DFT results

According to r2SCAN, Al4NP2As [P3m1] has a formation energy per atom of -0.66 eV/atom.